Simulation summary

[DFT (r2SCAN)] Cs2TcBr4I2 (space group I4/mmm), neutral Cs vacancy (V_Cs), supercell of 36 atoms (remark: doubtful: a missing or small moment may come from starting with too little spin, or none): density of states within about 0.4 eV of the Fermi level = 0.843 states/eV per atom
[DFT (PBEsol)] BeAg2SiTe4 (space group I-4): onset of strong absorption (10 per μm) = 1.588 eV, reflectance at 589 nm = 32.46 %, refractive index at 589 nm = 3.258, extinction coefficient at 589 nm = 1.080, refractive index at 193 nm = 1.492, extinction coefficient at 193 nm = 2.081
[B3LYP] Cu2ZnSnS4 (space group I-42m): calculated widest gap near the Fermi level = 1.498 eV, calculated gap between filled and empty levels = 1.498 eV
[DD-RSH-CAM] In3Se2S (space group P3m1), neutral Se-on-S antisite (site 2 of 2), 36-atom cell: calculated widest gap near the Fermi level = 1.460 eV, calculated gap between filled and empty levels = 1.460 eV